DFT results

PBE gives ordered In₀.₅Ga₀.₅Se (space group P4/mmm) a volume of 23.8 Å³/atom. PBE gives ZnSnCSe (space group I2₁2₁2₁) a lattice constant a of 5.237 Å, a lattice constant b of 5.326 Å, a lattice constant c of 11.41 Å, a density of 5.740 g/cm³, a mean distance to the nearest neighbour of 2.234 Å and a shortest distance from C to its first shell of neighbours of 2.059 Å. WC gives AuCu (space group Amm2) a density of states within about 0.2 eV of the Fermi level of 0.256 states/eV per atom and a mean Fermi velocity of 11.55 10⁵ m/s. PBEsol+U predicts that Pb2FeNbO6 (space group Pmm2) (spins alternating (010) planes) (remark: doubtful: it includes the strain energy of another functional's geometry) has an energy relative to the ferromagnetic start of -73.90 meV per Fe atom. HSE06@PBE gives ordered Ge₀.₅Si₂.₅N₄ (space group I4̄) (+3% (001) biaxial strain) a computed smallest direct gap of 5.062 eV. r²SCAN predicts that Sr₂Ca₂As₂O (space group Cmm2) (+2% (100) biaxial strain, out-of-plane dimension fixed) has a mean electron effective mass of 0.32 m_e. vdW-DF predicts that CaCu5-type LaNi₅ has a density of states within about 0.2 eV of the Fermi level of 1.202 states/eV per atom. PBE gives HgSnCO (space group R3m) ([11̄00], [0001] shear strain component = +1.8%) a lowest optical phonon at the zone centre (negative if imaginary) of 30.63 cm⁻¹. PBEsol predicts that Cs₄PdNiBi₄ (space group C2/m) has a mean distance from the Bi site to its 3 nearest neighbours of 2.766 Å. LDA (VWN) predicts that α-MoTe₂ (P = 1.5 GPa) has a mean electron effective mass of 0.45 m_e. r²SCAN predicts that ordered Mg₀.₅Zn₀.₅Cu₃ (space group P4/mmm) (+0.8% (110) biaxial strain) has a volume of 12.6 Å³/atom. PBE predicts that CuPt-ordered Ga₀.₅Al₀.₅As (+1.5% strain along [0001], no Poisson relaxation) has a hole mass (harmonic mean over directions) of 0.110 m_e, an energy relative to the unstrained cell of 2.150 meV/atom and a uniaxial stress, positive in tension of 1.926 GPa. GFN1-xTB (tight binding) gives TaSi3C4 (space group P3m1) a volume of 11.9 Å³/atom. GW (G0W0@LDA) gives cubic perovskite CsPbBr₃ ([001], [110] shear strain component = +5.4%) a computed band gap of 2.39 eV. LDA gives ordered Ga₀.₆₂₅Al₀.₃₇₅N (space group Cm) (58% unlike-species pairs, Cm ordering) a computed band gap of 2.66 eV. mBJ gives Ba₃Ti₂SnO₉ (space group Cm) a computed band gap of 3.31 eV. PBE predicts that In₃PAs₂ (space group I4̄m2) has a shear modulus (Hill average) of 27.27 GPa, a Young's modulus (Hill average) of 69.82 GPa, an elastic constant C11 of 94.93 GPa, an elastic constant C12 of 23.23 GPa, an elastic constant C13 of 40.90 GPa and an elastic constant C33 of 76.85 GPa. rSCAN predicts that TiWN₂ (space group P3m1) (remark: doubtful: it includes the strain energy of another functional's geometry) has a formation energy of -0.92 eV/atom. r²SCAN predicts that CsRb₂CoF₅ (space group P4/mbm) has a net magnetic moment of 0.33 μB/atom. EAM (force field) gives TaAl₅ (space group P6₃22) a volume of 16.8 Å³/atom. PBE gives NbN (space group Fm3̄m) (remark: doubtful) a mean Fermi velocity of 8.162 10⁵ m/s. PBEsol gives TiS₂ (space group P3̄m1) (+0.5% (0001) biaxial strain) a mean Fermi velocity of 3.393 10⁵ m/s. MACE-MPA-0 (machine-learned potential) gives In₂GaSb₃ (space group I4̄m2) (remark: without LO-TO splitting) a highest zone-center phonon frequency of 188 cm-1. EAM (force field) gives Au₃Cu (space group Pm3̄m) (uniaxial strain ∥ [001]: +1%) (remark: without LO-TO splitting) a highest zone-center phonon frequency of 155 cm-1.